SnSiO4 in F-43m | rigid-ion Morse (force field) | longitudinal speed of sound in a polycrystal: 7.048 km/s | transverse speed of sound in a polycrystal: 3.004 km/s | elastic Debye temperature: 357.9 K
ordered IrPSe₀.₇₅S₀.₂₅ in R3, #146 | SCAN | hole mass (harmonic mean over directions): 0.493 m_e
Nb5W2 in R-3m, on the lattice of V5W2 | OFR2 | density of states within about 0.2 eV of the Fermi level: 0.690 states/eV per atom
Ta₅VPd₂ in P-4m2, #115 | r²SCAN | net moment: 0.1 μB per atom
ordered Hf₀.₈Zr₀.₂Fe in P4/mmm, #123 | LDA | volume: 14 Å³ per atom
Cs₂Li₄UO₆ in P-3m1, #164 | GGA-PBEsol | energy of formation: -2.2 eV per atom
TaS in P63/mmc | vdW-DF2 | elastic constant C13: 126.0 GPa | elastic constant C33: 230.8 GPa | elastic constant C44: 122.9 GPa | Poisson's ratio (Hill average): 0.303 | longitudinal speed of sound in a polycrystal: 4.867 km/s | transverse speed of sound in a polycrystal: 2.587 km/s
Ta₃SnO₈ in P2, #3 | r²SCAN (remark: doubtful: two programs disagree under PBEsol) | extinction coefficient at 193 nm: 1.664